BeZn2STeSe (space group No. 5); PBEsol; polycrystalline P-wave velocity 4.723 km s⁻¹; transverse sound velocity v$_t$ of the polycrystalline aggregate 2.576 km s⁻¹; Debye temperature derived from elastic moduli 309.7 K
Hf2SiO (space group P63/mmc), +1.5% biaxial strain in the (0001) plane, other dimensions held; HSE06; wavenumber of the lowest-lying optical phonon at the Brillouin zone centre (negative if imaginary) 56.18 cm-1